Simulation summary

[LAK on r²SCAN geometries] amorphous gallium zinc oxide with an atomic Ga:Zn ratio of 5:1, Ga atom (bonded to 5 O at 1.90 to 1.97 Å), melt-quench model no. 3, without defects (remark: such values missed their lab check; a learned potential made the glass): quadrupole coupling C_Q of ⁷¹Ga = 18.2 MHz
[r²SCAN] amorphous In-Ga-Zn oxide (In:Ga:Zn = 2:3:1), Ga atom (with a share of the trapped electrons; neighbours O at 1.83, 1.90 and 1.90 Å; nearest metal In at 2.59 Å; 2.18 Å from the defect) at an O vacancy (charge 0; the missing O was bonded to 2 In, 1 Ga and 1 Zn; nearest metals In at 1.9 Å, Ga at 2.2 Å, Zn at 2.4 Å, In at 2.8 Å and Ga at 3.5 Å) (remark: such values missed their lab check; a learned potential made the glass): quadrupole coupling C_Q of ⁷¹Ga = -16.1 MHz, field-gradient asymmetry η = 0.34
[HSE06 on r²SCAN geometries] amorphous indium gallium oxide with an atomic In:Ga ratio of 1:2, Ga atom (with a share of the trapped electrons; neighbours O at 1.89, 1.93 and 1.96 Å; nearest metal Ga at 2.63 Å; 1.49 Å from the defect) at an O vacancy (charge 0; the missing O was bonded to 3 Ga; nearest metals Ga at 1.5 Å, Ga at 1.5 Å, Ga at 2.4 Å, Ga at 3.0 Å and Ga at 3.0 Å) (remark: such values missed their lab check; a learned potential made the glass): quadrupole coupling C_Q of ⁷¹Ga = 11.0 MHz, field-gradient asymmetry η = 0.08
[HSE06 on r²SCAN geometries] amorphous indium gallium oxide with an atomic In:Ga ratio of 1:5, Ga atom (bonded to 4 O; 3.97 Å from the defect) at an O vacancy (charge +2; the missing O was bonded to 1 In and 2 Ga; nearest metals Ga at 2.5 Å, In at 2.7 Å, In at 3.4 Å, Ga at 3.6 Å and Ga at 3.7 Å) (remark: such values missed their lab check; a learned potential made the glass; includes a lasting rearrangement of the glass): quadrupole coupling C_Q of ⁷¹Ga = 8.7 MHz
[HSE06 on r²SCAN geometries] amorphous gallium zinc oxide with an atomic Ga:Zn ratio of 2:1, Ga atom (neighbours O at 1.84, 1.90, 2.04 and 2.18 Å; H at 1.55 Å; nearest metal Ga at 2.85 Å; 1.55 Å from the defect) at an O vacancy holding one H (charge -1; as H on metal; the missing O was bonded to 3 Ga; nearest metals Ga at 1.7 Å, Ga at 1.8 Å, Ga at 2.2 Å, Zn at 2.9 Å and Ga at 3.1 Å) (remark: such values missed their lab check; a learned potential made the glass; metals trap two of the electrons): quadrupole coupling C_Q of ⁷¹Ga = 26.1 MHz, field-gradient asymmetry η = 0.45
[HSE06 on r²SCAN geometries] non-crystalline In–Ga–Zn oxide with [In]:[Ga]:[Zn] = 1:4:1, Ga atom (bonded to 5 O; to 6 O without the defect; 2.34 Å from the defect) at an O vacancy holding one H (charge +1; as H on metal; the missing O was bonded to 1 In, 2 Ga and 1 Zn; nearest metals Ga at 1.8 Å, Zn at 2.1 Å, Ga at 2.3 Å, In at 2.4 Å and Ga at 3.5 Å) (remark: such values missed their lab check; a learned potential made the glass): quadrupole coupling C_Q of ⁷¹Ga = 18.7 MHz